DFT results

crystal; symmetry; system; method; surface energy [J/m2]
ullmannite-type PdSbS; P213; (110) surface, ending in S over Pd2SbS; DFT-r2SCAN; 0.74
TiNb3O6; R-3; (11-20) surface, ending in O over O (out of NbO2), NbO (out of NbO2) and NbO; r²SCAN+U; 1.20
A15 Nb3Ga(110) surface; Pm-3n, #223; terminated by a half-occupied layer of Ga over Nb; DFT-r2SCAN; 2.25
Cr3Si-type Mo3Sn(100) surface; -; terminated by a half-occupied layer of Mo over Mo2Sn; DFT-r2SCAN; 2.09